{"compound": "orthorhombic Sr4SbCl5", "space_group": "#71", "method": "DFT (PBEsol)", "remark": "doubtful", "static dielectric constant": 9.3}
{"compound": "B19 TiPd", "space_group": "Pmma", "system": "+1.2% biaxial strain in the (100) plane", "method": "BEEF-vdW", "remark": "without LO-TO splitting", "highest phonon wavenumber at q = 0 (without LO–TO splitting) [cm-1]": 229}
{"compound": "tetragonal Li4TiS4", "space_group": "#121", "method": "SevenNet-l3i5 (machine-learned potential)", "volume per atom [A^3/atom]": 21.1}
{"compound": "trigonal In3AlSb4", "space_group": "#156", "method": "DFT (PBEsol)", "frequency of the lowest Γ-point optical mode (negative values denote imaginary frequencies) [cm-1]": 27.28, "isotropic average of the lattice thermal conductivity tensor at 300 K [W/mK]": 8.471, "basal-plane (⊥ c) lattice thermal conductivity at T = 300 K [W/mK]": 9.277, "κ_l,avg (300 K, no isotope scattering) [W/mK]": 8.520}